{"compound": "barium hydride fluoride", "space_group": "F-43m, no. 216", "method": "GW (G0W0@PBE)", "calculated band-gap energy [eV]": 6.4}